Relaxed structures from a DFT study of Ir(MeCp)(cod) adsorbed on Ir(211) precovered with 5.5 H per nm²

They can include metastable forms and reference structures, such as a clean host or a free molecule. Learned potentials proposed many of the starting structures, and made any amorphous part.

A slab (C14H29Ir121), relaxed in rev-vdW-DF2 with the first 60 atoms held:
164
Lattice="13.643 0 0 -2.7286 13.3674 0 0 0 27.5" pbc="T T F"
Ir 6.822 0 6
Ir -0.273 1.337 6
Ir 6.276 2.674 6
Ir -0.819 4.01 6
Ir 5.73 5.347 6
Ir -1.364 6.684 6
Ir 5.184 8.02 6
Ir -1.91 9.357 6
Ir 4.639 10.694 6
Ir -2.456 12.031 6
Ir 2.183 0.446 6.788
Ir 8.732 1.782 6.788
Ir 1.637 3.119 6.788
Ir 8.186 4.456 6.788
Ir 1.091 5.792 6.788
Ir 7.64 7.129 6.788
Ir 0.546 8.466 6.788
Ir 7.094 9.803 6.788
Ir 0 11.139 6.788
Ir 6.549 12.476 6.788
Ir 11.187 0.891 7.575
Ir 4.093 2.228 7.575
Ir 10.642 3.565 7.575
Ir 3.547 4.901 7.575
Ir 10.096 6.238 7.575
Ir 3.002 7.575 7.575
Ir 9.55 8.912 7.575
Ir 2.456 10.248 7.575
Ir 9.004 11.585 7.575
Ir 1.91 12.922 7.575
Ir 0 0 8.363
Ir 6.549 1.337 8.363
Ir -0.546 2.674 8.363
Ir 6.003 4.01 8.363
Ir -1.091 5.347 8.363
Ir 5.457 6.684 8.363
Ir -1.637 8.02 8.363
Ir 4.912 9.357 8.363
Ir -2.183 10.694 8.363
Ir 4.366 12.031 8.363
Ir 9.004 0.446 9.151
Ir 1.91 1.782 9.151
Ir 8.459 3.119 9.151
Ir 1.364 4.456 9.151
Ir 7.913 5.792 9.151
Ir 0.819 7.129 9.151
Ir 7.367 8.466 9.151
Ir 0.273 9.803 9.151
Ir 6.822 11.139 9.151
Ir -0.273 12.476 9.151
Ir 4.366 0.891 9.938
Ir 10.914 2.228 9.938
Ir 3.82 3.565 9.938
Ir 10.369 4.901 9.938
Ir 3.274 6.238 9.938
Ir 9.823 7.575 9.938
Ir 2.729 8.912 9.938
Ir 9.277 10.248 9.938
Ir 2.183 11.585 9.938
Ir 8.732 12.922 9.938
Ir 13.344 1.331 10.731
Ir 6.252 2.666 10.713
Ir 12.797 4 10.719
Ir 5.701 5.342 10.706
Ir 12.25 6.678 10.711
Ir 5.155 8.015 10.707
Ir 11.706 9.356 10.711
Ir 4.613 10.692 10.715
Ir 11.159 12.03 10.721
Ir 4.073 13.364 10.715
Ir 2.153 0.44 11.465
Ir 8.71 1.763 11.488
Ir 1.609 3.112 11.466
Ir 8.156 4.444 11.461
Ir 1.055 5.786 11.457
Ir 7.607 7.122 11.455
Ir 0.506 8.459 11.471
Ir 7.063 9.8 11.459
Ir -0.034 11.134 11.459
Ir 6.522 12.491 11.491
Ir 11.192 0.893 12.302
Ir 4.089 2.226 12.279
Ir 10.652 3.55 12.291
Ir 3.557 4.902 12.268
Ir 10.102 6.24 12.264
Ir 3.009 7.58 12.271
Ir 9.558 8.908 12.262
Ir 2.467 10.251 12.276
Ir 9.008 11.604 12.294
Ir 1.919 12.924 12.271
Ir 6.55 1.34 13.092
Ir 5.992 4.021 13.105
Ir -1.081 5.344 13.109
Ir 5.455 6.682 13.108
Ir -1.605 8.027 13.139
Ir 4.905 9.341 13.109
Ir -2.175 10.703 13.112
Ir 4.369 12.029 13.096
Ir 0.003 0.003 13.165
Ir -0.535 2.675 13.154
Ir 6.777 11.077 13.749
Ir 1.874 1.775 13.796
Ir 8.394 3.158 13.752
Ir 1.34 4.464 13.773
Ir 7.867 5.781 13.77
Ir 0.808 7.117 13.781
Ir 7.32 8.456 13.769
Ir 0.259 9.811 13.782
Ir -0.29 12.464 13.779
Ir 8.95 0.436 13.946
Ir 3.745 3.558 14.55
Ir 10.257 4.916 14.532
Ir 9.18 10.182 14.527
Ir 4.295 0.873 14.554
Ir 10.89 2.257 14.594
Ir 3.191 6.224 14.552
Ir 9.716 7.551 14.567
Ir 2.642 8.893 14.554
Ir 2.103 11.57 14.556
Ir 8.686 12.865 14.604
H 11.489 7.915 14.793
H 11.256 3.791 15.462
H 9.64 11.611 15.458
H 4.579 2.326 15.572
H 3.992 5.001 15.6
H 3.399 7.657 15.622
H 2.853 10.329 15.623
H 2.327 13.007 15.623
H 10.292 6.26 15.703
H 9.748 8.963 15.7
Ir 12.927 1.216 16.022
C 6.193 13.127 16.036
C 8.701 1.168 16.058
H -1.222 12.974 16.083
H 7.721 1.635 16.177
H 0.164 3.819 16.225
H 5.403 12.386 16.177
C 9.965 1.84 16.467
H 2.428 3.14 16.478
C 7.604 12.844 16.477
C 1.109 0.301 16.838
C 10.909 0.783 16.947
C 0.343 2.95 16.873
H 7.277 10.746 16.922
H 3.109 1.037 16.988
H 9.862 2.751 17.063
C 1.779 2.718 17.273
H 10.535 12.206 17.31
C 7.715 11.64 17.392
C 2.128 1.237 17.46
C 10.882 13.216 17.549
C 12.92 2.543 17.72
H 12.008 3.146 17.673
H 8.75 11.399 17.662
H 11.151 0.813 18.014
H 2.009 3.31 18.18
H 7.156 11.841 18.326
H 2.246 0.987 18.529
C 13.311 0.319 18.956
C 13.182 1.858 19.061
H 9.657 13.205 19.305
H 0.456 2.285 19.498
H -2.267 13.32 19.633
H 12.37 2.112 19.757
